Computed values

Compound, Case, Theory, Remark, Result
aqueous-phase scission of the silicon–oxygen bond in Si(OH)F₂-OSiH₃ (a molecular model for SiO₂) by the OH⁻ ion, "extra explicit waters: 2, etchant: 1 M, mechanism: associative", r2SCAN-D4/SMD//B3LYP-D4, this method missed its lab check; the change with temperature is unreliable, "log10 of the Eyring rate per bond in s⁻¹ (80 °C, 1 mol/L of etchant) 5.6"
interstitial O near the SiO₂/4H-SiC interfaces on both polar faces (model 3), "5.6 Å into the 4H-SiC from interface 1, the Si face, (0001), of 4H-SiC against SiO2, bonded to 1 C + 2 Si at charge +2, bonded to 4 Si at charge -2, Fermi level at the VBM of 4H-SiC, against O2 molecules", HISS, one site in one model; its depth differs with its charge; not checked against measurements, formation energy (charge +2) 0.33 eV; formation energy (charge +1) 0.13 eV; formation energy (charge -2) 6.93 eV
bare AlN(101̄0), "band of the C-H stretch of CH3 bonded to N (the 2nd highest in wavenumber of 6 such; 2 modes per cell) at the reacting site after the step Hf(NMe2)4 → Hf(NMe2)3* + NMe2*, cell covering 0.9 square nanometres", HSE06-D3(BJ), "not checked against measurements; this method's intensities are noisy here, and weak ones by twofold or more; the product may have lower forms", "infrared intensity (per cell, field normal to the surface) 0.3 km/mol"
"F/H-terminated GaN(101̄0) (one F per surface Ga, one H per surface N)", "etch step *GaF + *NH + HCl(g) → *GaF-Cl + *NH-H (HCl splitting its H-Cl bond over GaF and NH), computational cell spanning 0.99 nm² in the surface plane", RPBE//r2SCAN+rVV10, not checked against measurements, activation barrier (from the adsorbed state) 2.18 eV; transition-state energy (relative to the separated reactants) 2.15 eV; reverse barrier 0.48 eV